We ran r2SCAN+rVV10 on Ti2AuPb27O33 (P1) and found that its modulus of rigidity is 19 GPa and its modulus of elasticity is 49 GPa.
When 1T-ZrTe2 (P-3m1) is calculated with r2SCAN+rVV10, the modulus of rigidity is 21 GPa and the modulus of elasticity is 49 GPa.
We ran r2SCAN on Sn8Cd4Be3RuP16 (I-4) and found that its modulus of rigidity is 33 GPa and its modulus of elasticity is 85 GPa.
When AgSc3S (Pnma) is calculated with r2SCAN, the modulus of rigidity is 35 GPa and the modulus of elasticity is 91 GPa.
When c-In2O3 is calculated with r2SCAN, the modulus of rigidity is 64 GPa and the modulus of elasticity is 172 GPa. Experiment gives In2O3 (phase not stated) a Young's modulus of 160.03 GPa (film, 298 K, crystallised by plasma bombardment at -800 V bias, on glass, 30 nm indentation depth, nanoindentation).
We ran r2SCAN on CdAu5La (I-4m2) and found that its modulus of rigidity is 25 GPa and its modulus of elasticity is 70 GPa.
When Cu8PdSc3 (P3m1) is calculated with r2SCAN, the modulus of rigidity is 50 GPa and the modulus of elasticity is 134 GPa.
When GaSr2 (C2/m) is calculated with r2SCAN+rVV10, the modulus of rigidity is 13 GPa and the modulus of elasticity is 31 GPa.
We ran r2SCAN on Pt3Ga5Ge (C2/c) and found that its modulus of rigidity is 21 GPa and its modulus of elasticity is 59 GPa.
When TcLi2F6 (P42/mnm) is calculated with r2SCAN+rVV10, the modulus of rigidity is 29 GPa and the modulus of elasticity is 74 GPa.
When Mg2Ir (I4/mmm) is calculated with r2SCAN, the modulus of rigidity is 55 GPa and the modulus of elasticity is 136 GPa.
When NbLiF6 (R-3) is calculated with r2SCAN+rVV10, the modulus of rigidity is 23 GPa and the modulus of elasticity is 51 GPa.